First-principles data

Task: estimate the HSE06 (partly with r2SCAN force constants) + T-matrix result for Mo_C in 3C-silicon carbide (space group F-43m, #216) (defect charge +2, Mo relaxes away from the ideal site) (remark: not checked against measurements; the defect's scattering is probably a little low; a weak resonance can come from the cell's size; from a small supercell, whose images affect the defect strongly).
Answer: resonant frequency of phonon–defect scattering 3.6 THz

Task: estimate the r²SCAN result for an O atom (bonded to 3 In; 3.70 Å from the defect) at an O vacancy (charge +2; the missing O was bonded to 3 In and 1 Ga; nearest metals In at 2.4 Å, In at 2.4 Å, In at 2.7 Å, Ga at 3.0 Å and Ga at 3.5 Å) in amorphous ternary oxide containing indium and gallium in a mole ratio of 3 to 1 (remark: such values missed their lab check; a learned potential made the glass; includes a lasting rearrangement of the glass).
Answer: ¹⁷O C_Q 4.21 MHz and asymmetry ηQ of the quadrupole coupling tensor 0.84

Q: What does ωB97M-V//ωB97X-D3(BJ) give for the gas-phase dissociation GaMe2F⁺ → GaMe2⁺ + F (remark: not checked against measurements)?
A: The dissociation energy at 0 K is 2.11 eV.

Q: What does r2SCAN-D4//rev-vdW-DF2 give for solid Ru(C5H4SiMe3)2 (C5H4SiMe3 has SMILES C[Si](C)(C)c1cc[cH-]c1) (molecular solid, P21/c, 2 f.u. per primitive cell, assumed isostructural with the iron analogue) (remark: the same calculation in rev-vdW-DF2 missed its lab check on differences between like compounds)?
A: The E_sub (no ZPE or thermal corrections) is 111.7 kJ/mol, the ΔH_sub(298 K) estimated as ΔE_static − 2RT is 106.7 kJ/mol and the D4 dispersion correction to the static sublimation energy is 80.1 kJ/mol.

Q: What does r2SCAN+rVV10 give for AlN in the flat-layer P6_3/mmc-type hexagonal structure (planarity imposed), 8.33% of cation sites occupied by Lu (εxx = εyy = -1% referred to the wurtzite phase's (0001) plane, one SQS realization, Al₄₄Lu₄N₄₈) (remark: not checked against measurements)?
A: The ΔE vs. wurtzite film is 481.6 meV per formula unit.

Q: What does harmonic transition-state theory on optB88-vdW//rev-vdW-DF2 give for the elementary step cyclo[CCCHCHCH]_ads → CCHCHCHC_ads at the Al/Sc-terminated Al₃Sc(111) surface (remark: the same calculation in rev-vdW-DF2 missed its lab check on barriers)?
A: The log10 of the forward rate coefficient in s⁻¹ at 200 °C is 2.3, the log10 of the forward rate coefficient in s⁻¹ at 300 °C is 4.3, the log10 of the forward rate coefficient in s⁻¹ at 400 °C is 5.8 and the log10 of the reverse rate coefficient in s⁻¹ at 300 °C is 9.4.

Q: What does r2SCAN+rVV10 give for XeF₂ adsorbed on hydroxylated m-HfO₂(-111), 2.3 terminal + 2.3 bridging OH nm⁻² (undissociated, 0.76 molecules/nm²) (remark: not checked against measurements; at best metastable, as a reacted form is lower in r2SCAN+rVV10)?
A: The binding energy to the surface (negative if bound) is -1.05 eV.

Q: What does r²SCAN give for the (111) intrinsic stacking fault in a zinc-blende ZnSe₀.₇₅Te₀.₂₅ random alloy (without solute segregation)?
A: The expansion normal to the fault plane is 0.025 Å.

Task: estimate the PBE0-D3(BJ) result for gaseous Ba(guan)2 (guan: N,N'-diisopropyl-2-dimethylamidoguanidinato).
Answer: dipole moment 2.40 D, HOMO level -5.17 eV, computed HOMO-LUMO energy gap 4.49 eV, ZPVE 1514.2 kJ/mol, standard molar entropy at 298 K 856 J/(mol K) and harmonic ν̃ of the most intense IR band 1546 1/cm

Task: estimate the transition-state theory on ωB97M-V//PBE0-D3(BJ) result for the gas-phase reaction TaH(NMe2)4 → Ta(NMe2)3 + HNMe2 (remark: not checked against measurements; the saddle lies below the separated products).
Answer: common logarithm of the unimolecular rate coefficient in the high-pressure limit (s⁻¹), 200 °C -9.8, common logarithm of the unimolecular rate coefficient in the high-pressure limit (s⁻¹), 300 °C -5.7 and common logarithm of the unimolecular rate coefficient in the high-pressure limit (s⁻¹), 400 °C -2.9

Q: What does scalar-relativistic PBE0 give for an isolated pair of neutral F and Zn atoms (lowest electronic state found, relative to the separate atoms) (remark: not checked against measurements)?
A: The interatomic potential energy U(r) at r = 0.15 Å is 9156.6 eV, the interatomic potential energy U(r) at r = 0.2 Å is 5201.5 eV, the interatomic potential energy U(r) at r = 0.25 Å is 3275.5 eV, the interatomic potential energy U(r) at r = 0.3 Å is 2211.1 eV, the interatomic potential energy U(r) at r = 0.35 Å is 1491.0 eV and the interatomic potential energy U(r) at r = 0.4 Å is 1022.0 eV.

Q: What does DD-RSH-CAM + a hydrogenic model with r2SCAN's band mass give for B on Si's site in FeSi-type RuSi (space group P213) (remark: an unsure finite-size correction; a level near a band edge may be too shallow; spin-orbit coupling matters here, and is left out; this method missed its lab check)?
A: The (0/-1) acceptor level above the valence band is 0.00 eV and the (0/-1) acceptor level below the conduction band is 0.47 eV.

Task: estimate the HSE06 ΔSCF on r2SCAN+rVV10 geometries result for a Hf atom (in C9H17HfN2; bonded to 2 N and 5 C, and to N of the surface) of the adsorbed product of the step N-H* + HfCp(NMe2)3 → N-Hf(C5H5)(NMe2)2* + HNMe2 on Si₃N₄(0001) (β phase, NH₂: 6.0 nm⁻², NH: 6.0 nm⁻²) (areal coverage of 0.67 per square nanometer) (remark: not checked against measurements; the product may have lower forms; less sure for a transition metal in a compound).
Answer: Hf 4f7/2 core-level shift relative to Hf bonded to 3 N and 5 C in gas-phase HfCp(NMe2)3 -0.66 eV

Task: estimate the HSE06-D3(BJ)//r2SCAN+rVV10 result for the etch step Cl2(g) → Cl (on 1 O) + Cl (on 1 Zn) (Cl2 breaking its Cl-Cl bond) on InGaZnO₄ (amorphous, clean surface) (1.16 nm² surface cell) (remark: one patch of a glass that a learned potential made).
Answer: computed initial thin-slab band gap including surface states 2.99 eV, E_HOMO (slab, before reaction, vs. vacuum) -8.03 eV, energy of the lowest unoccupied state of the initial slab, referenced to vacuum -5.04 eV and computed energy gap Eg of the thin slab with its surface states after reaction, before product desorption 3.05 eV

Task: estimate the harmonic transition-state theory on rev-vdW-DF2 result for the reaction cyclo[C(C(CH3)2)CHCHC(CH2)CHCH]* → cyclo[C(C(CH2)(CH3))CHCHC(CH2)CHCH]* + H* on Ru(0001) (remark: this method missed its lab check on barriers).
Answer: log10 of the forward rate coefficient in s⁻¹ at 200 °C 9.0, log10 of the forward rate coefficient in s⁻¹ at 300 °C 9.7, log10 of the forward rate coefficient in s⁻¹ at 400 °C 10.3, log10 of the reverse rate coefficient in s⁻¹ per surface site at 300 °C, for unit coverages of the reacting species 4.4 and common logarithm of the reaction probability per molecule striking the surface from the gas at 300 °C 0.0

Task: estimate the rev-vdW-DF2 result for Al_Ti in Ti(0001) (site depth 2.2 Å) (remark: magnetic, but relaxed without spin).
Answer: perpendicular height of aluminum measured from the outermost atoms of the clean surface -2.27 Å, off-centre displacement of the aluminum atom 0.11 Å, minimum Al–Ti interatomic distance 2.74 Å, net Bader charge of Al -0.90 e and largest atomic displacement in the host lattice 0.11 Å